Simulation summary

[PBEsol] Te, (0001) film, about 8 Å thick: unit-cell parameter a = 4.314 Å, lattice constant b = 7.471 Å, vertical distance between the top and bottom atoms = 5.491 Å